Calculated properties

bare Ir(111), ordered monolayer of the carboxylic acid C12H24O3 (R-COOH → RCOO* + ½ H2, R = 11-hydroxyundecyl) | r²SCAN+rVV10 on rev-vdW-DF2 geometries (remark: not checked against measurements; a thicker slab probably binds a little more strongly; a small difference, which magnifies errors) | ΔE_rxn per additional molecule for a coverage change from 3.93 to 4.49 nm⁻² (exothermic if negative) -2.1 eV | ΔE_rxn per additional molecule for a coverage change from 4.49 to 5.24 nm⁻² (exothermic if negative) -1.3 eV